Computed values

- β-Al0.75In0.25GaO3/β-Al1.25In0.25Ga0.5O3 heterostructure grown on β-Al1.25In0.25Ga0.5O3(010): a dielectric-dependent hybrid with spin–orbit coupling (remark: this method failed a lab check: barrier for holes) valence-band offset (β-Al0.75In0.25GaO3 minus β-Al1.25In0.25Ga0.5O3) 0.171 eV
- Zn0.5625Mg0.4375S0.5Se0.5/Ge heterostructure grown on GaAs(110): HSE06 with spin–orbit coupling valence-band offset (Zn0.5625Mg0.4375S0.5Se0.5 minus Ge) -2.23 eV, theoretical band gap E_g of Zn0.5625Mg0.4375S0.5Se0.5 3.12 eV, theoretical band gap E_g of Ge 0.711 eV
- Al0.125Ga0.875N/Al0.9375Ga0.0625N heterostructure grown on AlN(0001): HSE06 with spin–orbit coupling (remark: this method failed a lab check: barrier for holes) valence-band offset (Al0.125Ga0.875N minus Al0.9375Ga0.0625N) 0.740 eV
- YLuO3/LaScO3 on KNbO3(001): a dielectric-dependent hybrid with spin–orbit coupling valence-band offset (YLuO3 minus LaScO3) 0.319 eV, theoretical band gap E_g of YLuO3 6.35 eV, theoretical band gap E_g of LaScO3 6.20 eV
- SrZrO3/KTaO3 heterostructure grown on SrZrO3(001): a dielectric-dependent hybrid with spin–orbit coupling valence-band offset (SrZrO3 minus KTaO3) -0.556 eV, theoretical band gap E_g of SrZrO3 5.93 eV, theoretical band gap E_g of KTaO3 3.53 eV
- β-Al0.25Ga1.75O3/β-AlGaO3 heterostructure grown on β-Al0.25Ga1.75O3(010): a dielectric-dependent hybrid with spin–orbit coupling (remark: this method failed a lab check: barrier for holes) valence-band offset (β-Al0.25Ga1.75O3 minus β-AlGaO3) 0.0443 eV
- Ge/Al0.9375Ga0.0625As0.5P0.375Sb0.125 heterostructure grown on Ge(110): HSE06 with spin–orbit coupling valence-band offset (Ge minus Al0.9375Ga0.0625As0.5P0.375Sb0.125) 0.981 eV, theoretical band gap E_g of Ge 0.716 eV, theoretical band gap E_g of Al0.9375Ga0.0625As0.5P0.375Sb0.125 1.63 eV
- Al0.5625Ga0.4375N/Al0.0625Ga0.9375N heterostructure grown on GaN(0001): HSE06 with spin–orbit coupling (remark: this method failed a lab check: barrier for holes) valence-band offset (Al0.5625Ga0.4375N minus Al0.0625Ga0.9375N) -0.286 eV
- LaAlO3/La0.5Bi0.5AlO3 heterostructure grown on Sr0.5Pb0.5GeO3(001): a dielectric-dependent hybrid with spin–orbit coupling valence-band offset (LaAlO3 minus La0.5Bi0.5AlO3) -0.392 eV, theoretical band gap E_g of LaAlO3 5.58 eV, theoretical band gap E_g of La0.5Bi0.5AlO3 4.26 eV
- β-AlGaO3/β-Al0.75Ga1.25O3 on β-Ga2O3(010): a dielectric-dependent hybrid with spin–orbit coupling (remark: this method failed a lab check: barrier for holes) valence-band offset (β-AlGaO3 minus β-Al0.75Ga1.25O3) -0.0168 eV
- PbHfO3/PbZr0.5Hf0.5O3 heterostructure grown on PbHfO3(001): a dielectric-dependent hybrid with spin–orbit coupling valence-band offset (PbHfO3 minus PbZr0.5Hf0.5O3) -0.00697 eV, theoretical band gap E_g of PbHfO3 3.48 eV, theoretical band gap E_g of PbZr0.5Hf0.5O3 3.57 eV
- PbZrO3/BaHf0.75Sn0.25O3 heterostructure grown on BaHf0.75Sn0.25O3(001): a dielectric-dependent hybrid with spin–orbit coupling valence-band offset (PbZrO3 minus BaHf0.75Sn0.25O3) 1.07 eV, theoretical band gap E_g of PbZrO3 3.25 eV, theoretical band gap E_g of BaHf0.75Sn0.25O3 5.99 eV
- YSc0.25In0.75O3/Ba0.5Sr0.5TiO3 on Ba0.5Sr0.5TiO3(001): a dielectric-dependent hybrid with spin–orbit coupling valence-band offset (YSc0.25In0.75O3 minus Ba0.5Sr0.5TiO3) -0.218 eV, theoretical band gap E_g of YSc0.25In0.75O3 5.49 eV, theoretical band gap E_g of Ba0.5Sr0.5TiO3 3.29 eV
- Hg0.5Cd0.5S0.625Se0.3125Te0.0625/InAs0.25P0.75 on InP(110): HSE06 with spin–orbit coupling valence-band offset (Hg0.5Cd0.5S0.625Se0.3125Te0.0625 minus InAs0.25P0.75) -0.265 eV, theoretical band gap E_g of Hg0.5Cd0.5S0.625Se0.3125Te0.0625 0.757 eV, theoretical band gap E_g of InAs0.25P0.75 1.11 eV
- β-AlGaO3/β-Al0.75In0.25GaO3 heterostructure grown on β-Ga2O3(010): a dielectric-dependent hybrid with spin–orbit coupling (remark: this method failed a lab check: barrier for holes) valence-band offset (β-AlGaO3 minus β-Al0.75In0.25GaO3) -0.0256 eV
- ZnO/Mg0.1875Zn0.8125O on ZnO(0001): HSE06 with spin–orbit coupling (remark: this method failed a lab check: barrier for holes) valence-band offset (ZnO minus Mg0.1875Zn0.8125O) 0.141 eV
- Ge/Al0.1875Ga0.8125As0.75Sb0.25 on GaAs(110): HSE06 with spin–orbit coupling valence-band offset (Ge minus Al0.1875Ga0.8125As0.75Sb0.25) 0.296 eV, theoretical band gap E_g of Ge 0.711 eV, theoretical band gap E_g of Al0.1875Ga0.8125As0.75Sb0.25 1.20 eV
- InAs0.4375Sb0.5625/InAs0.125P0.5625Sb0.3125 heterostructure grown on GaSb(001): HSE06 with spin–orbit coupling (remark: a layer has next to no gap) valence-band offset (InAs0.4375Sb0.5625 minus InAs0.125P0.5625Sb0.3125) 0.424 eV, theoretical band gap E_g of InAs0.4375Sb0.5625 0.0167 eV
- KTaO3/Ba0.5Pb0.5TiO3 heterostructure grown on KTaO3(001): a dielectric-dependent hybrid with spin–orbit coupling valence-band offset (KTaO3 minus Ba0.5Pb0.5TiO3) -0.966 eV, theoretical band gap E_g of KTaO3 3.77 eV, theoretical band gap E_g of Ba0.5Pb0.5TiO3 2.58 eV
- Ge/Zn0.875Mg0.125S0.375Se0.625 heterostructure grown on Ge(110): HSE06 with spin–orbit coupling valence-band offset (Ge minus Zn0.875Mg0.125S0.375Se0.625) 1.79 eV, theoretical band gap E_g of Ge 0.716 eV, theoretical band gap E_g of Zn0.875Mg0.125S0.375Se0.625 2.56 eV
- InAs/InAs0.0625P0.625Sb0.3125 heterostructure grown on InAs(001): HSE06 with spin–orbit coupling valence-band offset (InAs minus InAs0.0625P0.625Sb0.3125) -0.0995 eV, theoretical band gap E_g of InAs 0.300 eV
- In0.25Ga0.75N/In0.3125Al0.375Ga0.3125N on In0.25Ga0.75N(10−10): HSE06 with spin–orbit coupling (remark: this method failed a lab check: barrier for holes) valence-band offset (In0.25Ga0.75N minus In0.3125Al0.375Ga0.3125N) 0.125 eV
- GaN/In0.1875Al0.1875Ga0.625N heterostructure grown on GaN(0001): HSE06 with spin–orbit coupling (remark: this method failed a lab check: barrier for holes) valence-band offset (GaN minus In0.1875Al0.1875Ga0.625N) -0.0488 eV
- Ge/Al0.25Ga0.75As0.9375P0.0625 heterostructure grown on Ge(110): HSE06 with spin–orbit coupling valence-band offset (Ge minus Al0.25Ga0.75As0.9375P0.0625) 0.777 eV, theoretical band gap E_g of Ge 0.716 eV, theoretical band gap E_g of Al0.25Ga0.75As0.9375P0.0625 1.67 eV
- β-Al1.25In0.25Ga0.5O3/β-Al1.25Ga0.75O3 heterostructure grown on β-Al0.75In0.25GaO3(010): a dielectric-dependent hybrid with spin–orbit coupling (remark: this method failed a lab check: barrier for holes) valence-band offset (β-Al1.25In0.25Ga0.5O3 minus β-Al1.25Ga0.75O3) -0.0670 eV
- β-AlIn0.25Ga0.75O3/β-Al0.5In0.25Ga1.25O3 heterostructure grown on β-Ga2O3(010): a dielectric-dependent hybrid with spin–orbit coupling (remark: this method failed a lab check: barrier for holes) valence-band offset (β-AlIn0.25Ga0.75O3 minus β-Al0.5In0.25Ga1.25O3) -0.165 eV
- β-AlIn0.25Ga0.75O3/β-Ga2O3 on β-AlIn0.25Ga0.75O3(001): a dielectric-dependent hybrid with spin–orbit coupling (remark: this method failed a lab check: barrier for holes) valence-band offset (β-AlIn0.25Ga0.75O3 minus β-Ga2O3) -0.135 eV
- Zn0.5625Cd0.4375Se/In0.6875Ga0.3125P heterostructure grown on Ge0.875Sn0.125(110): HSE06 with spin–orbit coupling valence-band offset (Zn0.5625Cd0.4375Se minus In0.6875Ga0.3125P) -0.347 eV, theoretical band gap E_g of Zn0.5625Cd0.4375Se 1.80 eV, theoretical band gap E_g of In0.6875Ga0.3125P 1.59 eV
- AlSb/CdSe heterostructure grown on AlSb(110): HSE06 with spin–orbit coupling valence-band offset (AlSb minus CdSe) 1.16 eV, theoretical band gap E_g of AlSb 1.54 eV, theoretical band gap E_g of CdSe 1.34 eV
- Si0.09375Ge0.90625/Hg0.125Mg0.875S heterostructure grown on GaAs(110): HSE06 with spin–orbit coupling valence-band offset (Si0.09375Ge0.90625 minus Hg0.125Mg0.875S) 2.63 eV, theoretical band gap E_g of Si0.09375Ge0.90625 0.745 eV, theoretical band gap E_g of Hg0.125Mg0.875S 3.42 eV
- Al0.4375Ga0.5625N/Al0.875Ga0.125N heterostructure grown on Al0.25Ga0.75N(10−10): HSE06 with spin–orbit coupling (remark: this method failed a lab check: barrier for holes) valence-band offset (Al0.4375Ga0.5625N minus Al0.875Ga0.125N) 0.323 eV
- Sr0.5Pb0.5SnO3/SrHfO3 heterostructure grown on Sr0.5Pb0.5SnO3(001): a dielectric-dependent hybrid with spin–orbit coupling valence-band offset (Sr0.5Pb0.5SnO3 minus SrHfO3) 0.893 eV, theoretical band gap E_g of Sr0.5Pb0.5SnO3 3.29 eV, theoretical band gap E_g of SrHfO3 6.41 eV